First-principles data

r2SCAN+D3(BJ) gives C2HCl5 (Pnma) (at 1 GPa) a calculated band gap of 4.76 eV.

PBEsol predicts that monoclinic Si5Ge3C2 (#8) has a calculated band gap of 0.00 eV.

HSE06 gives Ag4In4Se5S3 (P1) (+2% biaxial strain in the (001) plane) a calculated band gap of 1.26 eV.

HSE06 gives monoclinic TaMnSe3 (#11) (at 1 GPa) a calculated band gap of 0.00 eV.

HSE06 predicts that orthorhombic Ni4Ir2MoW (#38) has a calculated band gap of 0.00 eV.

PBEsol predicts that monoclinic Sn4PtPd2 (#12) (on the lattice of Pd2NiSn4) has a calculated band gap of 0.00 eV.

r2SCAN predicts that tetragonal Pd6FeMg (#123) (-2% biaxial strain in the (001) plane) has a calculated band gap of 0.00 eV.

HISS gives hexagonal SnAl3IrY3Ge (#174) (-1.5% uniaxial strain along [11-20]) a calculated band gap of 0.00 eV.

r2SCAN+D3(BJ) gives ScI3 (P63/m) (started as P63/m) a calculated band gap of 1.97 eV.

HSE06 predicts that rhombohedral SnMn2ZnO6 (#146) (no spin) has a calculated band gap of 1.59 eV.

LDA gives tetragonal NiTa3W2 (#123) (+4.5% shear strain between [001] and [100]) a calculated band gap of 0.00 eV.

TASK predicts that rhombohedral HgRb2Cs2Sb2 (#166) has a calculated band gap of 2.51 eV.

PBEsol predicts that tetragonal Au2PtSc3 (#123) (on the lattice of Sc3PtNi2) has a calculated band gap of 0.00 eV.

r2SCAN predicts that triclinic Ga2Zn3CdAg2S8 (#1) (at 8 GPa) has a calculated band gap of 2.33 eV.

BEEF-vdW predicts that tetragonal Ga3Ni12Ir (#123) has a calculated band gap of 0.00 eV.

r2SCAN gives SnCd3STe3 (P3m1) (+1.6% biaxial strain in the (11-20) plane) (remark: doubtful: the gap is so narrow that the bands may be crossed or inverted) a calculated band gap of 0.11 eV.